K3CsS2 (Ibam, orthorhombic); DFT-r2SCAN; m_e* 0.38 m_e
chromium diphosphide (P-6m2, hexagonal); SCAN (remark: doubtful: the gap is so narrow that the bands may be inverted); m_e* 0.57 m_e